Simulation summary

r²SCAN run on HfTa3N6 [P21/m], (30-1) surface finished: work function = 4.76 eV
r²SCAN run on Fe₂Ir [No. 123] finished: cell volume per atom = 13.0 A^3/atom
the study of doping limits (r2SCAN, against HSE06's band edges) run on Cd2Ta2O7 [Fd-3m] finished: n-type dopability limit below the conduction-band minimum (CBM) = -0.31 eV, p-type doping limit above the VBM = 1.61 eV, min(n-type doping limit below CBM, p-type doping limit above VBM) = -0.31 eV
HSE run on LaSc₁₁Al₁₂N₂₄ [No. 6] finished: calculated bandgap = 3.84 eV
r²SCAN run on Fe₆Al₂B [No. 189] finished: heat of formation = -0.17 eV atom⁻¹
r²SCAN run on Ba3MgTaNbO9 [P3m1] finished: ρ = 6.89 g/cm3, formation energy ΔEcp relative to the most competing phases = 0 meV/atom, cohesive energy per atom = 6.45 eV atom⁻¹
HSE run on Mg₂HgS₃ [No. 43] finished: heat of formation = -1.13 eV atom⁻¹
r²SCAN run on CuAu-ordered GaAs₀.₅P₀.₅ finished: effective static dielectric constant seen by a point charge = 12.3